Within TASK, a nitrogen substitutional on oxygen (site 2 of 9) in US₂O₉ (P1̄, no. 2) (N doping level: 5.56%) (remark: doubtful) is found to have a computed maximum bandgap in the neighbourhood of the Fermi energy of 1.653 eV.
S substituting for O (site 3 of 3) in Ba3La4O9 (R3) (1 in 18) was studied in HISS, where its computed maximum bandgap in the neighbourhood of the Fermi energy equals 4.675 eV and its computed energy gap between occupied and unoccupied states equals 4.675 eV.
A lead substitutional on arsenic (3-fold site) in Cd₂GeAs₄ (Pnma, no. 62) (site fraction 1/16) was studied in r2SCAN (remark: doubtful: the k-points may have missed a band edge, or a crossing of bands), where its computed maximum bandgap in the neighbourhood of the Fermi energy equals 0.463 eV and its computed energy gap between occupied and unoccupied states equals 0.000 eV.
An indium substitutional on germanium (site 2 of 2) in SiGe₂N₄ (P2₁/m, no. 11) (site fraction 1/8) was studied in r2SCAN (remark: doubtful: the moment doesn't fit the electron count, so bands are partly filled on this k-mesh), where its computed maximum bandgap in the neighbourhood of the Fermi energy equals 2.837 eV and its computed energy gap between occupied and unoccupied states equals 0.000 eV.
A potassium substitutional on rubidium in ordered Cs₀.₅Rb₀.₅BrF (I4mm, no. 107) (site fraction 1/5) was studied in WC, where its computed maximum bandgap in the neighbourhood of the Fermi energy equals 2.228 eV and its computed energy gap between occupied and unoccupied states equals 2.228 eV.
stannite-type Cu₂CdGeTe₄ was studied in HSE06 (remark: doubtful), where its computed maximum bandgap in the neighbourhood of the Fermi energy equals 0.754 eV.
In the lab, TiO2 (TiO2 (B), C2/m) shows a band gap of 3.0 eV (n-type). Within HSE06, an arsenic substitutional on oxygen (site 2 of 4) in bronze-phase titanium dioxide (site fraction 1/24) is found to have a computed maximum bandgap in the neighbourhood of the Fermi energy of 2.199 eV, a computed energy gap between occupied and unoccupied states of 1.478 eV, a total spin magnetic moment of the cell of 1 μ_B and a highest spin magnetic moment among all atomic sites of 0.670 μ_B.
MgMoN2 (P63/mmc) was studied in DD-RSH-CAM, where its computed maximum bandgap in the neighbourhood of the Fermi energy equals 1.299 eV and its computed energy gap between occupied and unoccupied states equals 1.299 eV.
Within HSE06, the neutral tungsten self-interstitial in VNbW₂O₁₀ (P4mm, no. 99) (periodic cell with 28 atoms) (remark: doubtful) is found to have a computed maximum bandgap in the neighbourhood of the Fermi energy of 0.755 eV.
Within HSE06, a neutral Sn-on-Ge antisite (site 2 of 3) in SnGe3Si10 (Cm) (28-atom cell) is found to have a computed maximum bandgap in the neighbourhood of the Fermi energy of 0.806 eV and a computed energy gap between occupied and unoccupied states of 0.806 eV.
A neutral oxygen vacancy (site 1 of 4) in Ag₃MnP₂O₈ (P1̄, no. 2) (periodic cell with 42 atoms) was studied in HSE06, where its computed maximum bandgap in the neighbourhood of the Fermi energy equals 1.967 eV, its computed energy gap between occupied and unoccupied states equals 1.967 eV, its total spin magnetic moment of the cell equals 12 μ_B and its highest spin magnetic moment among all atomic sites equals 4.258 μ_B.
Within HSE06, a phosphorus substitutional on sulfur in ordered Cs₂S₀.₅Se₀.₅ (R3̄m, no. 166) (site fraction 1/4) is found to have a computed maximum bandgap in the neighbourhood of the Fermi energy of 1.369 eV, a computed energy gap between occupied and unoccupied states of 1.369 eV, a total spin magnetic moment of the cell of 1 μ_B and a highest spin magnetic moment among all atomic sites of 0.323 μ_B.